Simulation summary

Q: What does PBEsol give for Cd2AgBO4 (I-42m)?
A: The lowest optical phonon at the zone centre (negative if imaginary) is 46.12 cm⁻¹.